DFT results

- BiNiO$_{3}$ (space group Pm-3m, No. 221): GGA-PBEsol heat of formation -0.97 eV per atom
- Be2Zn3S3Te2 (space group R3m): HSE06 hybrid DFT mass density 4.457 g/cc, average distance from each atom to its closest neighbor 2.308 Å, unit-cell edge length a 3.890 Å, length of lattice vector c 48.23 Å, mean radius of the first coordination shell around the beryllium site 2.284 Å
- USn (space group P4/mmm, No. 123): GGA-PBEsol electronic density of states near the Fermi level (within about 0.2 eV) 2.072 states/eV per atom, mean magnitude of the group velocity on the Fermi surface 1.777 10⁵ m/s, spin polarization ratio near the Fermi energy 50.69 %, shear modulus (VRH average) 29.71 GPa, isotropic Young's modulus in the Voigt–Reuss–Hill (VRH) scheme 78.36 GPa, C11 104.8 GPa
- Ba$_{4}$YSbO$_{8}$ (space group Cmmm, No. 65): GGA-PBEsol average volume per atom 16.7 Å³ per atom
- Nb$_{8}$Mo (space group I4/mmm, No. 139): PET-OMat-S (machine-learned potential) lowest q = 0 optical phonon frequency ν$_{opt}$ (minus sign if imaginary) 106.9 1/cm
- ordered Ge$_{0.5}$Si$_{3.5}$C (space group Cm, No. 8): GGA-PBEsol average volume per atom 16.0 Å³ per atom
- TaIr$_{7}$ (space group Fm-3m, No. 225): HSE06 hybrid DFT calculated VBM–CBM gap 0.00 eV
- YIrAgAl$_{5}$ (space group C2/m, No. 12), -1% axial strain in the [010] direction: r2SCAN meta-GGA unit-cell edge length a 8.504 Å, b 9.588 Å, length of lattice vector c 8.060 Å, mass density 6.013 g/cc, average distance from each atom to its closest neighbor 2.563 Å, shortest center-to-vertex distance in the Ag coordination polyhedron 2.518 Å